First-principles data

Within r2SCAN+U, WRb2Cl2F4 (space group C2/m, No. 12) is found to have an average Bader charge of Rb of 0.90 e, an average Bader charge of W of 2.58 e, an average Bader charge of Cl of -0.70 e and an average Bader charge of F of -0.75 e.
Cu2ZnGeSe2S2 (space group Fmm2) was studied in r2SCAN, where its CBM effective mass equals 0.13 m0.